Calculations on LaBiAl2O6 (No. 155) (biaxially strained by +1.5% in the (0001) plane) with PBE yield an orientationally averaged effective hole mass (harmonic average) of 1.736 mₑ, a strain-induced change in total energy of 5.894 meV atom⁻¹ and an average in-plane stress (tensile positive) of 5.867 GPa.